DFT results

Bi2S2Te (No. 166) | rVV10 (remark: without LO-TO splitting) | highest Γ-point phonon frequency 226 1/cm
Sc10Ge4N3 (No. 139), neutral nitrogen vacancy (site 2 of 2), 34-atom cell | r2SCAN meta-GGA | average outward movement of the atoms coordinating the defect site 0.038 Å | maximum host-atom displacement 0.167 Å
Li3Si (Immm) | optPBE-vdW | DOS near EF (about ±0.4 eV) 0.346 states/eV per atom
Mg2SeI2 (No. 166), freestanding sheet, 3 layers | r2SCAN+rVV10 | electron affinity (EA) 3.25 eV